{"formula": "OH-terminated α-cristobalite SiO2(101), 4.9 single SiOH/nm²", "case": "reaction O-H* + SiMe3Cl + MeNH2 → O-SiMe3* + MeNH2·HCl (first ligand exchange), 1.63 nm² cell", "xc": "ωB97M-V//r2SCAN+rVV10", "remark": "not checked against measurements", "E_ads of both co-adsorbed molecules before reaction (negative if bound) [eV]": -1.36, "reaction energy with both reactants and products at infinite separation [eV]": -0.71, "energy change from the separated reactants to the separated products, at the energetically preferred site found [eV]": -0.78, "E(adsorbed products) − E(separated reactants), before desorption [eV]": -2.21, "energy needed to release the adsorbed product into the gas phase [eV]": 1.50}
{"formula": "mono-H-terminated Si(100)-(2×1) (one H bonded to each dimer atom)", "case": "etch step (*Ge)2(*SiH)SiF + HF(g) + H2O(g) → (*Ge)2SiF2 + *SiH2 + H2O(g) (HF breaking the Si-Si dimer bond, with H2O as the proton's relay; Ge in place of two of the site's Si neighbours), 1.18 nm² cell", "xc": "RPBE//r2SCAN+rVV10", "remark": "not checked against measurements", "pre-reaction coadsorption energy of both molecules, negative when bound [eV]": -0.30, "energy of the separated products relative to the separated reactants [eV]": -0.97, "energy of the adsorbed products relative to the separated reactants, before desorption [eV]": -0.90, "energy of the desorbed gaseous product relative to its adsorbed state [eV]": -0.07}